| Compound | Space group | System | Functional | Remark | Result |
|---|---|---|---|---|---|
| the gas-phase reaction BH2(OiPr) → BH(OiPr) + H | - | - | a collision-limit estimate on r²SCAN-D4//PBE0-D3(BJ) | not checked against measurements | log10 of an upper bound on the high-pressure rate constant in s⁻¹ (200 °C) -28.8; log10 of an upper bound on the high-pressure rate constant in s⁻¹ (300 °C) -20.8; log10 of an upper bound on the high-pressure rate constant in s⁻¹ (400 °C) -15.2 |
| bixbyite indium sesquioxide | - | interstitial N atom (N_i), charge state +1, C1 symmetry | HSE06 at r²SCAN's lattice | - | bond length N-O (at the defect) 1.235 Å |
| gas-phase dissociative ionization e⁻ + Mo(EtCp)(CO)2(NO) → Mo(CO)2(NO)⁺ + EtCp + 2 e⁻ | - | - | r²SCAN-D4//ωB97X-D3(BJ) | not checked against measurements | thermochemical threshold energy at 0 K 11.69 eV |
| gas-phase dissociation AcOtBu → (CH3)3COCO + CH3 | - | parent molecule: tert-butyl acetate | B2GP-PLYP-D3(BJ)//ωB97X-D3(BJ) | not checked against measurements | bond dissociation energy at 0 K 3.83 eV |
| Mg/Ta co-substituted AlN in the layered hexagonal phase, kept flat, with cation-site fractions of 4.17% and 2.08%, respectively | - | fully relaxed, single Al45Mg2TaN48 SQS | HSE06 on r²SCAN+rVV10 geometries | not checked against measurements | energy relative to the wurtzite phase 183.2 meV per formula unit |
| hydroxylated monoclinic ZrO2(-111), with 4.5 bridging OH per nm² | - | reaction O-H* + Hf(NMe2)4 → O-Hf(NMe2)3* + HNMe2 (Hf(NMe2)4 = tetrakis(dimethylamido)hafnium) at a full inhibitor layer of acetylacetone (enol) (bound by Hacac + OH* → C5H7O2* + H2O; 3.0 per nm²), 1.33 nm² cell | r²SCAN+rVV10 | not checked against measurements; a higher saddle may lie on the way; an unconfirmed saddle | transition-state energy (relative to the separated reactants) 1.98 eV; activation barrier (from the adsorbed state) 2.59 eV; shift of the transition-state energy by the inhibitor (inhibited less uninhibited surface, each at its best site) 4.45 eV |
| Ag_Cu defect 1.8 Å below the Cu(100) surface | - | - | BEEF-vdW on rescaled rev-vdW-DF2 geometries | the same calculation in rev-vdW-DF2 missed its lab check on pure metals | substitution energy (Ag taken from solid Ag, Cu returned to solid Cu) 0.48 eV; segregation energy (from the like site 5.4 Å deep, negative if this site is favored) 0.04 eV |
| gas-phase dissociative electron attachment e⁻ + InMe2(SMe) → InMe(SMe)⁻ + CH3 | - | - | B2GP-PLYP-D3(BJ)//ωB97X-D3(BJ) | not checked against measurements | thermochemical threshold energy at 0 K 0.74 eV |
| alpha-MoSi2 | I4/mmm | Ag on Mo's site | r2SCAN | not checked against measurements | relaxation volume 6.0 Å³; slope of the formation energy with tensile biaxial strain in the (001) plane -169 meV/%; slope of the formation energy with tensile strain under uniaxial stress along [100] -64 meV/% |
| corundum (aluminium oxide) | - | complex formed by a F dopant on an O site and a F dopant on an O site (F_O–F_O), charge 0, atom: O with 4 Al at 1.79 to 2.06 Å, 3.1 Å from the defect | r²SCAN ΔSCF | such values missed their lab check | core-level O 1s binding-energy shift (relative to the perfect crystal) -1.04 eV; initial-state part of the O 1s shift (relative to the perfect crystal) -0.65 eV; final-state (screening) part of the O 1s shift (relative to the perfect crystal) -0.39 eV |
| amorphous phase of In-Ga-Zn-O with 1:3:2 cation stoichiometry | - | O atom (neighbours Ga at 1.84 Å (which has 4 O), Ga at 1.84 Å (4 O), Zn at 2.00 Å (4 O)), defect-free melt-quenched model 1, after rearrangement to a lower-energy configuration, 1 eV broadening, energies calibrated against the measured peak of ZnO | r²SCAN with half a core hole | not checked against measurements; a learned potential made the glass | peak cross-section of the O K-edge absorption (the only peak) 1.40 Mb |
| one Ti atom on unsupported 1H-MoS2 monolayer at 2% biaxial tensile strain with a closest pair of S vacancies split between the two faces | - | initial adsorption site, periodic layer of 79 atoms per supercell | r²SCAN+rVV10 | - | highest filled level relative to the vacuum (on the atom's side) -5.66 eV; lowest empty level relative to the vacuum (on the atom's side) -4.57 eV |
| substitutional Zr at the Cl site in a freestanding β-ZrNCl monolayer | - | - | r²SCAN+rVV10 | depends on the cell's size; not checked against measurements | formation energy when neutral (from hcp Zr and Cl2 gas) 6.69 eV |
| Hf0.5Zr0.5O2:Sn (Pca2₁, Sn on 12.5% of cation sites) | - | zero stress, single Hf14Zr14Sn4O64 SQS, lowest-energy unconstrained switching path found, 32 f.u. reversed | r²SCAN+rVV10 | not checked against measurements; the saddle is unconfirmed | switching barrier 47.0 meV per formula unit |
| O-transfer channel of the gas-phase MoOF4 + CO reaction leading to MoF4 + CO2 | - | - | PBE0-D3(BJ)//ωB97X-D3(BJ) | the same calculation in ωB97M-V missed its lab check on activation energies | activation enthalpy at 298 K (from separated reactants, triplet path) 286.8 kJ/mol |
| bare Mo(110) | - | Ru atom (bonded to 7 C, and to Mo of the surface) of intact adsorbed tricarbonyl(1,3-cyclohexadiene)ruthenium, coverage 0.89 per nm² | r²SCAN on r²SCAN+rVV10 geometries | - | Bader charge of Ru (ground state) 0.60 e; Bader charge of Ru (with the core hole, counting its charge) 0.21 e; adsorbate's gain of Bader electrons with the core hole (which overstates the charge transfer) 0.94 |